Simulation summary

* isolated Ru_ad on Cu(100) (biaxial tension, ε = 3%): GGA-PBEsol (remark: the same calculation in r2SCAN+rVV10 missed its lab check on metal adatoms; the adatom is metastable, as it's lower once it enters or rearranges the surface) adsorption energy relative to the free atom (negative = bound) -4.642 eV